First-principles data

α-cristobalite SiO₂(101) surface with 4.9 single silanol groups/nm², reaction Zr-O-H* + Zr(NMe2)4 → Zr-O-Zr(NMe2)3* + HNMe2 (next cycle's ligand exchange; following O-H* + ZrCl4 → O-ZrCl3* + HCl and then O-ZrCl3* + H2O → O-ZrCl2(OH)* + HCl and then O-ZrCl2(OH)* + H2O → O-ZrCl(OH)2* + HCl and then O-ZrCl(OH)2* + H2O → O-Zr(OH)3* + HCl; the grafted Zr is bonded to one O and one OH of the surface), cell area 1.63 nm²
functional: HSE06-D3(BJ)//r2SCAN+rVV10
remark: r2SCAN+rVV10 missed its lab check on barriers
transition-state energy above the adsorbed reactants: 0.13 eV
ΔETS (vs. separated reactants): -1.87 eV
backward activation energy from the adsorbed product complex: 1.00 eV
overall barrier Eb (biggest climb from any state to a downstream state, up to and including desorption): 1.34 eV

Ge(111), with one H on each top Ge atom, etch step (*Ge)2Ge(OH)2 + H2O(g) → (*Ge)Ge(OH)3 + *GeH (H2O breaking the Ge-Ge back bond; once the site has reacted with 1 H2O), 1.25 nm² cell
functional: HSE06-D3(BJ)//r2SCAN+rVV10 with a ωB97M-V cluster correction
remark: r2SCAN+rVV10 missed its lab check on barriers
intrinsic activation barrier (referenced to the adsorbed reactants): 1.72 eV
ΔETS vs. isolated reactants: 1.27 eV
reverse barrier: 1.14 eV